crystal & space group & case & method & remark & result \\
\hline
YTiGe & P4/nmm & neutral titanium-site vacancy, 24-atom cell & rev-vdW-DF2 & - & density of states within about 0.4 eV of the Fermi energy 1.180 states/eV per atom \\
HfZr2Ti3N6 & C2/m & - & r²SCAN & - & density of states within about 0.4 eV of the Fermi energy 0.421 states/eV per atom \\
Pb$_2$Si$_3$Ge$_5$ & I$\bar{4}$m2 & phosphorus replacing germanium (site 1 of 3), 20% P & GGA-PBEsol & - & density of states within about 0.4 eV of the Fermi energy 0.284 states/eV per atom \\
Li$_4$In$_2$GaAs & C2/m & - & GGA-PBEsol & - & density of states within about 0.4 eV of the Fermi energy 0.289 states/eV per atom \\
HfTaNbC$_3$ & P3m1 & neutral tantalum-site vacancy, 24-atom cell & GGA-PBE & - & density of states within about 0.4 eV of the Fermi energy 0.283 states/eV per atom \\
BaPtSb & P$\bar{6}$m2 & - & rSCAN & doubtful & density of states within about 0.4 eV of the Fermi energy 0.505 states/eV per atom \\
WMoTe4 & P21/m & - & PBE+D3(BJ) & - & density of states within about 0.4 eV of the Fermi energy 0.333 states/eV per atom \\
Ta$_3$W$_4$ & R3 & - & GGA-PBE & - & density of states within about 0.4 eV of the Fermi energy 0.605 states/eV per atom \\
AgTaS3 & Cmcm & Mo substituting for Ta, 1 in 6 & r2SCAN+rVV10 & - & density of states within about 0.4 eV of the Fermi energy 0.119 states/eV per atom \\
Pd$_5$GaAs & P4/mmm & germanium replacing gallium, 1 in 4 & GGA-PBEsol & - & density of states within about 0.4 eV of the Fermi energy 0.224 states/eV per atom \\
PtPdSi & I$\bar{4}$m2 & gold replacing palladium, 1 in 8 & GGA-PBE & - & density of states within about 0.4 eV of the Fermi energy 0.413 states/eV per atom \\
MoN & P6$_3$/mmc & neutral molybdenum-site vacancy (site 1 of 2), 32-atom cell & DFT-LDA & - & density of states within about 0.4 eV of the Fermi energy 0.384 states/eV per atom \\
HfZrN2 & P-6m2 & - & revPBE & - & density of states within about 0.4 eV of the Fermi energy 0.248 states/eV per atom \\
cubic ReO3 & Pm-3m & V substituting for Re, 1 in 8 & vdW-DF-C09 & - & density of states within about 0.4 eV of the Fermi energy 0.221 states/eV per atom \\
ScAuGe & P6$_3$mc & neutral scandium-on-germanium antisite, 36-atom cell & DFT-LDA & doubtful: the average over energy may be far from the value at the Fermi level itself, and can even change the other way & density of states within about 0.4 eV of the Fermi energy 0.313 states/eV per atom \\
Nb$_6$AlIn & Pm$\bar{3}$ & tantalum replacing niobium, 16.7% Ta & LAK & - & density of states within about 0.4 eV of the Fermi energy 1.169 states/eV per atom \\
WMoN$_2$ & P3m1 & neutral molybdenum-site vacancy (site 1 of 2), under -2% of biaxial strain in the (0001) plane, 32-atom cell & PW91 & - & density of states within about 0.4 eV of the Fermi energy 0.340 states/eV per atom \\
In2GaAs2Sb & P3m1 & - & r²SCAN & - & density of states within about 0.4 eV of the Fermi energy 0.059 states/eV per atom \\
Na5C3N6 & Im-3m & - & RPBE & doubtful: the average over energy may be far from the value at the Fermi level itself, and can even change the other way & density of states within about 0.4 eV of the Fermi energy 0.366 states/eV per atom \\
InTi$_2$N & P6$_3$/mmc & carbon replacing nitrogen, 12.5% C & DFT-LDA & - & density of states within about 0.4 eV of the Fermi energy 0.520 states/eV per atom \\
MoGeSi & Pmn21 & - & r²SCAN & - & density of states within about 0.4 eV of the Fermi energy 0.109 states/eV per atom \\
MoVS$_4$ & P$\bar{6}$m2 & neutral sulfur-site vacancy (next to 3 V), 24-atom cell & rev-vdW-DF2 & - & density of states within about 0.4 eV of the Fermi energy 0.246 states/eV per atom; total magnetization of the cell 0.001 μ_B; maximum spin magnetic moment on a single atom 0.000 μ_B \\
C49 TiSi$_2$ & - & neutral silicon-site vacancy (8-fold site), 30-atom cell & r²SCAN & - & density of states within about 0.4 eV of the Fermi energy 0.310 states/eV per atom \\
ZrN & P$\bar{3}$m1 & oxygen replacing nitrogen, 1 in 18 & SCAN & - & density of states within about 0.4 eV of the Fermi energy 0.357 states/eV per atom \\
Hf$_3$TiN$_4$ & Pm$\bar{3}$m & neutral hydrogen in an interstitial position, 32-atom cell & r2SCAN+rVV10 & - & density of states within about 0.4 eV of the Fermi energy 0.343 states/eV per atom \\
PtNiSi$_2$ & Pmc2$_1$ & - & r²SCAN & - & density of states within about 0.4 eV of the Fermi energy 0.244 states/eV per atom \\
InGaScSb$_3$ & I4mm & mercury replacing indium, 1 in 5 & DFT-LDA & - & density of states within about 0.4 eV of the Fermi energy 0.475 states/eV per atom \\
PtCuAl$_4$ & R$\bar{3}$m & neutral aluminum-site vacancy (10-fold site), 24-atom cell & r²SCAN & - & density of states within about 0.4 eV of the Fermi energy 0.336 states/eV per atom \\
Ni3Al4 & P-1 & neutral Ni vacancy (8-fold site), 35-atom cell & DFT-LDA & - & density of states within about 0.4 eV of the Fermi energy 0.493 states/eV per atom \\
WMo$_3$ & Cmmm & - & r2SCAN+rVV10 & - & density of states within about 0.4 eV of the Fermi energy 0.548 states/eV per atom \\
body-centered tetragonal Sn & I4/mmm & substitutional lead impurity, 12.5% Pb & DFT-LDA & - & density of states within about 0.4 eV of the Fermi energy 0.549 states/eV per atom \\
β-Ta$_2$N & - & neutral tantalum interstitial, 27-atom cell & DFT-LDA & - & density of states within about 0.4 eV of the Fermi energy 0.444 states/eV per atom \\